{"formula": "α-cristobalite SiO2(101) with a single-silanol density of 4.9 nm⁻²", "case": "band of the Si-O stretch of OH bonded to Si (mixed with the motion of the slab's own bonds; bend of OH bonded to Si; one mode per cell) at the reacting site before the step O-HfCl3* + H2S → O-HfCl2(SH)* + HCl (earlier: HfCl4 binds at O-H and loses Cl as HCl), cell area 1.6 nm²", "xc": "rev-vdW-DF2", "remark": "not checked against measurements", "surface-normal component of the infrared intensity per cell [km/mol]": 1.2}
{"formula": "nickel incorporated on the aluminum sublattice at the Σ5 (210) symmetric tilt grain boundary about [001] in CsCl-type NiAl", "case": "number of solute atoms per unit GB area = 5.45 nm⁻²", "xc": "LAK + Landauer transport", "remark": "the same calculation in r2SCAN missed its lab check on pure metals' clean boundaries; may not be converged", "solute-induced increase in specific grain boundary resistance [fΩ m²]": 0.284, "specific resistance [fΩ m²]": 1.14, "mean probability of electron backscattering at the interface [%]": 53.5, "Landauer conductance divided by cross-sectional area [×10¹⁵ S/m²]": 0.4716}